compound	functional	remark	log10 of the site-normalized backward rate constant in s⁻¹ at unit coverages, 300 °C
Zn(C<sub>2</sub>H<sub>5</sub>)Cl* fragmentation step giving ZnCl* + C<sub>2</sub>H<sub>5</sub>* on an Mo(110) slab	harmonic transition-state theory on r2SCAN+rVV10//rev-vdW-DF2	the same calculation in rev-vdW-DF2 missed its lab check on barriers; only an estimate, as no saddle converged; a reactant or product has no intact minimum	-9.7